NbN-gated GaN with a 14-monolayer nitride barrier (layer sequence 9×Al, 1×In, 4×Al) and In in channel monolayer 5 at strain ε = −1% by LDA (remark: planes in order from the GaN) => sheet density 19.3 10¹²/cm², least buckling of a nitride plane 0.56 Å, depth of the electron gas 9.70 Å, subband splitting 0.902 eV
TiC/10 ML AlN/GaN under −2% strain with In in channel plane 2 by LDA (remark: planes in order from the GaN) => sheet density 7.33 10¹²/cm², mean barrier height 2.47 eV, least buckling of a nitride plane 0.58 Å, depth of the electron gas 3.53 Å, subband splitting 1.02 eV
TiN/(AlN)_9/GaN at ε = −2.4% with In in layer 4 of the channel by LDA (remark: planes in order from the GaN) => sheet density 16.5 10¹²/cm², mean barrier height 2.14 eV, least buckling of a nitride plane 0.59 Å, depth of the electron gas 7.83 Å, subband splitting 1.20 eV
NbC/AlN (11 ML)/GaN at −0.2% strain with In in plane 2 of the channel by PBE (remark: planes in order from the GaN) => sheet density 18.1 10¹²/cm², mean barrier height 2.00 eV, least buckling of a nitride plane 0.58 Å, depth of the electron gas 3.84 Å, subband splitting 0.833 eV